{"compound": "cubic Rh2 Y1", "space_group": "Fd-3m", "method": "r2SCAN", "mass per unit volume [g/cm3]": 9.29, "E_hull (compound itself excluded from the hull) [meV per atom]": -84, "cohesive energy E_c [eV/atom]": 5.77, "DOS at E_F [per eV per atom]": 0.48}
{"compound": "hexagonal Ba1 O9 Si3 Zr1", "space_group": "P-6c2", "method": "r2SCAN", "mass per unit volume [g/cm3]": 3.78, "E_hull (compound itself excluded from the hull) [meV per atom]": -10, "cohesive energy E_c [eV/atom]": 6.67, "experiment": "density 3.82 g/cm³ (bazirite)"}
{"compound": "monoclinic Te3 Ti1", "space_group": "P2₁/m", "method": "rev-vdW-DF2", "mass per unit volume [g/cm3]": 6.64, "E_hull (compound itself excluded from the hull) [meV per atom]": 26, "DOS at E_F [per eV per atom]": 0.39}
{"compound": "orthorhombic Ba2 N8 Si5", "space_group": "Pmn2₁", "method": "r2SCAN+rVV10", "mass per unit volume [g/cm3]": 4.66, "E_hull (compound itself excluded from the hull) [meV per atom]": -24, "cohesive energy E_c [eV/atom]": 5.91}
{"compound": "monoclinic O6 Sr3 U1", "space_group": "P2₁/c", "method": "r2SCAN", "mass per unit volume [g/cm3]": 6.13, "E_hull (compound itself excluded from the hull) [meV per atom]": 6, "cohesive energy E_c [eV/atom]": 6.14}
{"compound": "MnPt6Cu", "space_group": "Fm-3m", "method": "r2SCAN", "mass per unit volume [g/cm3]": 18.20, "cohesive energy E_c [eV/atom]": 5.46}
{"compound": "tetragonal Mg1 Ru2 Sc3", "space_group": "P4/mmm", "method": "r2SCAN", "mass per unit volume [g/cm3]": 5.29, "E_hull (compound itself excluded from the hull) [meV per atom]": -7, "cohesive energy E_c [eV/atom]": 4.89, "DOS at E_F [per eV per atom]": 0.60}
{"compound": "orthorhombic Ba1 O3 Zn2", "space_group": "Immm", "method": "r2SCAN", "mass per unit volume [g/cm3]": 6.59, "E_hull (compound itself excluded from the hull) [meV per atom]": 23, "cohesive energy E_c [eV/atom]": 4.28}
{"compound": "hexagonal Lu1 Sn1 Zn1", "space_group": "P6₃/mmc", "method": "r2SCAN", "mass per unit volume [g/cm3]": 9.05, "E_hull (compound itself excluded from the hull) [meV per atom]": -42, "cohesive energy E_c [eV/atom]": 3.57, "DOS at E_F [per eV per atom]": 0.15}
{"compound": "tetragonal Co1 Fe5 Ga2", "space_group": "P-4m2", "method": "r2SCAN", "mass per unit volume [g/cm3]": 8.29, "E_hull (compound itself excluded from the hull) [meV per atom]": 55, "cohesive energy E_c [eV/atom]": 4.32, "DOS at E_F [per eV per atom]": 0.66}
{"compound": "LaBi3Te6", "space_group": "P21/m", "method": "r2SCAN+rVV10", "mass per unit volume [g/cm3]": 7.11, "E_hull (compound itself excluded from the hull) [meV per atom]": 27, "cohesive energy E_c [eV/atom]": 3.31}
{"compound": "Nd2Zn2Ga3", "space_group": "Cmcm", "method": "r2SCAN", "mass per unit volume [g/cm3]": 7.19, "E_hull (compound itself excluded from the hull) [meV per atom]": 17, "DOS at E_F [per eV per atom]": 0.31}
{"compound": "Sc2Ti2N3", "space_group": "C2/m", "method": "r2SCAN", "mass per unit volume [g/cm3]": 4.54, "E_hull (compound itself excluded from the hull) [meV per atom]": 94, "cohesive energy E_c [eV/atom]": 6.32, "DOS at E_F [per eV per atom]": 0.42}
{"compound": "monoclinic N4 Sc1 Zr4", "space_group": "C2/m", "method": "r2SCAN", "mass per unit volume [g/cm3]": 6.46, "E_hull (compound itself excluded from the hull) [meV per atom]": 22, "cohesive energy E_c [eV/atom]": 6.91, "DOS at E_F [per eV per atom]": 0.40}
{"compound": "CrV2Te4", "space_group": "C2/m", "method": "r2SCAN", "mass per unit volume [g/cm3]": 6.40, "E_hull (compound itself excluded from the hull) [meV per atom]": 18, "cohesive energy E_c [eV/atom]": 3.67, "DOS at E_F [per eV per atom]": 0.38}
{"compound": "MgSn2O5", "space_group": "Cc", "method": "r2SCAN", "mass per unit volume [g/cm3]": 5.96, "E_hull (compound itself excluded from the hull) [meV per atom]": 39, "cohesive energy E_c [eV/atom]": 4.92}